Calculated properties

Sn$_{2}$Pb$_{5}$Si in P3m1 by PET-OMat-S (machine-learned potential) (remark: without LO-TO splitting) -> top optical phonon 254 cm-1
VRu$_{2}$Zn in P4/mmm, -0.5% uniaxial strain along [110] by HSE (remark: without LO-TO splitting) -> top optical phonon 300 cm-1
ordered Ga$_{0.25}$Al$_{0.75}$As$_{0.5}$P$_{0.25}$Sb$_{0.25}$ in Pm, +1% biaxial strain in the (001) plane by r²SCAN (remark: without LO-TO splitting) -> top optical phonon 406 cm-1
CoPb$_{2}$ in I4/mcm by GGA-PBEsol (remark: without LO-TO splitting) -> top optical phonon 160 cm-1